Calculated properties

* Ta diffusion along the coincidence interface of Mo(001) with TiN(001), matched at 8:9 surface cells, rotated by 45°, TiN strained by -0.7% and -0.7%: r²SCAN (remark: this method missed its lab check; an idealized interface; may depend on the cell's width) diffusion barrier of the Ta interstitial or interstitialcy along [010] 1.78 eV, diffusion barrier of the Ta interstitial or interstitialcy along [-100] 1.78 eV